Computed values

Calculations on Au₃F₈ (space group P2₁/c, #14) with HSE06+D3(BJ) yield a DOS near E_F (about ±0.4 eV) of 0.254 states/eV per atom. Calculations on CaBe2Ge2-type Co₂ThP₂ with vdW-DF2 yield a DOS near E_F (about ±0.4 eV) of 0.499 states/eV per atom, a spin polarization near the Fermi level of 4.27 % and a largest local spin magnetic moment μ_spin of 0.737 Bohr magnetons. With rVV10, we obtain for Te_{Se} (site 3 of 4) in Mo₃TaS₄Se₄ (space group P1, #1) (1 in 8) a DOS near E_F (about ±0.4 eV) of 0.339 states/eV per atom. Calculations on Pd₄RuSc₅ (space group P4/mmm, #123) with OFR2 yield a DOS near E_F (about ±0.4 eV) of 0.556 states/eV per atom. Calculations on L12 Rh₃Ta (space group Pm3̄m, #221) with v2-sregTM yield a DOS near E_F (about ±0.4 eV) of 0.598 states/eV per atom. Calculations on Ba5V5O14 (space group P-3m1) with r2SCAN+D3(BJ)-ATM (remark: doubtful: the run may have ended in a false, metastable or unconverged electronic or spin state) yield a DOS near E_F (about ±0.4 eV) of 0.262 states/eV per atom and a spin polarization near the Fermi level of 96.65 %. Calculations on neutral V_{Si} (site 5 of 6) in SnSi₃C₂Ge₂ (space group Pm, #6) (32-atom cell) with BEEF-vdW yield a DOS near E_F (about ±0.4 eV) of 0.202 states/eV per atom. Calculations on neutral Al_{Pt} in Al₂PdPtLa (space group P4/nmm, #129) (30-atom cell) with HSE06 hybrid DFT yield a DOS near E_F (about ±0.4 eV) of 0.510 states/eV per atom. Calculations on Zn substituting for P in Pu4As3P (space group Pm-3m) (1 in 4) with rVV10 yield a DOS near E_F (about ±0.4 eV) of 2.494 states/eV per atom, a spin polarization near the Fermi level of 96.78 %, a total spin moment per cell of 82.95 Bohr magnetons and a largest local spin magnetic moment μ_spin of 4.805 Bohr magnetons. With DFT (PBEsol), we obtain for Zn_{Co} in Pd₉CoFe₂ (space group P4/mmm, #123) (1 in 4) a DOS near E_F (about ±0.4 eV) of 1.074 states/eV per atom, a spin polarization near the Fermi level of -48.17 %, a total spin moment per cell of 42.87 Bohr magnetons and a largest local spin magnetic moment μ_spin of 3.286 Bohr magnetons. With r2SCAN+rVV10, we obtain for In_{Ge} in Fe₂ThGe₂ (space group I4/mmm, #139) (1 in 10) a DOS near E_F (about ±0.4 eV) of 0.718 states/eV per atom. Calculations on ZrVCo4 (space group F-43m) with r2SCAN meta-GGA yield a DOS near E_F (about ±0.4 eV) of 1.023 states/eV per atom, a spin polarization near the Fermi level of -23.05 % and a largest local spin magnetic moment μ_spin of 1.720 Bohr magnetons. Calculations on Au_{Ru} (site 4 of 4) in RhRu₄ (space group P3̄m1, #164) (12.5% Au) with TASK yield a DOS near E_F (about ±0.4 eV) of 0.877 states/eV per atom. Calculations on Ga_{In} in BiInAu₂Ba (space group I4̄m2, #119) (1 in 5) with DFT (PBEsol) yield a DOS near E_F (about ±0.4 eV) of 0.463 states/eV per atom. Calculations on Ag₂Ba₄O (space group P2₁/m, #11) with BLYP yield a DOS near E_F (about ±0.4 eV) of 0.659 states/eV per atom. With DFT (PBEsol), we obtain for neutral V_{Mo} in MoW₄Nb (space group P3m1, #156) (36-atom cell) a DOS near E_F (about ±0.4 eV) of 0.526 states/eV per atom. Calculations on neutral Alᵢ in AlPt₄La₂Si₃ (space group C222, #21) (30-atom cell) with DFT (PBEsol) yield a DOS near E_F (about ±0.4 eV) of 0.433 states/eV per atom. Calculations on neutral V_{Pt} (5-fold site) in Al₄NiPt₃La₂ (space group P4̄m2, #115) (30-atom cell) with SCAN+rVV10 yield a DOS near E_F (about ±0.4 eV) of 0.691 states/eV per atom. With DFT (PBEsol), we obtain for Al₃GaCo₃ (space group R3̄m, #166) a DOS near E_F (about ±0.4 eV) of 0.540 states/eV per atom, a spin polarization near the Fermi level of 7.64 % and a largest local spin magnetic moment μ_spin of 0.238 Bohr magnetons. With r2SCAN meta-GGA, we obtain for Ag substituting for Nb (7-fold site) in Nb5Se4 (space group I4/m) (1 in 15) a DOS near E_F (about ±0.4 eV) of 0.457 states/eV per atom. With r2SCAN meta-GGA, we obtain for Ge substituting for P in Al2PAs (space group C2/m) (1 in 12) a DOS near E_F (about ±0.4 eV) of 0.212 states/eV per atom. With OFR2, we obtain for Cu6As2PS7 (space group Pm) (far pair) a DOS near E_F (about ±0.4 eV) of 0.326 states/eV per atom. With r2SCAN meta-GGA, we obtain for Bi_{Pd} in Pd₂B (space group Pnnm, #58) (1 in 16) a DOS near E_F (about ±0.4 eV) of 0.247 states/eV per atom. Calculations on neutral V_{Rh} (site 1 of 2) in Al₅PtRh₄ (space group P4/mmm, #123) (40-atom cell) with DFT (PBEsol) yield a DOS near E_F (about ±0.4 eV) of 0.327 states/eV per atom. With r2SCAN meta-GGA, we obtain for neutral Bᵢ in Co₇PtSi₃Ge (space group Pm, #6) (24-atom cell) a DOS near E_F (about ±0.4 eV) of 0.514 states/eV per atom, a spin polarization near the Fermi level of -21.34 %, a total spin moment per cell of 8.777 Bohr magnetons and a largest local spin magnetic moment μ_spin of 1.165 Bohr magnetons. With DFT-LDA, we obtain for LaMoN2 (space group P4/mmm) a DOS near E_F (about ±0.4 eV) of 0.346 states/eV per atom. Calculations on Pb_{In} in InNbTi₂ (space group Fm3̄m, #225) (1 in 8) with rMS-RPBEl yield a DOS near E_F (about ±0.4 eV) of 0.903 states/eV per atom. Calculations on Ba4La4Sb3As (space group Amm2) with r2SCAN meta-GGA yield a DOS near E_F (about ±0.4 eV) of 0.987 states/eV per atom, a polycrystalline shear modulus in the Voigt-Reuss-Hill approximation of 16.69 GPa, an isotropic Young's modulus in the Voigt–Reuss–Hill (VRH) scheme of 43.21 GPa, an excess enthalpy over a mechanical mixture of I4/mmm BaLaSb and I4/mmm BaLaAs of 6.593 meV/atom, a Poisson's ratio from the Hill-averaged bulk and shear moduli of 0.295 and a v_L (polycrystal) of 3.169 km/s. Calculations on P_{O} (site 1 of 3) in La₄Ni₃O₈ (La-438) (space group Fmmm, #69) (1 in 16) with HSE06 hybrid DFT yield a DOS near E_F (about ±0.4 eV) of 0.061 states/eV per atom, a spin polarization near the Fermi level of 39.99 % and a largest local spin magnetic moment μ_spin of 0.986 Bohr magnetons. With BEEF-vdW, we obtain for Pt₃Ge₂ (space group Cmcm, #63) a DOS near E_F (about ±0.4 eV) of 0.393 states/eV per atom. Calculations on neutral Vac_{Ru} in RuV₂ (space group I4/mmm, #139) (27-atom cell) with r2SCAN+D3(BJ)-ATM yield a DOS near E_F (about ±0.4 eV) of 0.800 states/eV per atom. Calculations on Ga₂ZnMgSr (space group I4̄m2, #119) with r2SCAN+SOC yield a DOS near E_F (about ±0.4 eV) of 0.395 states/eV per atom.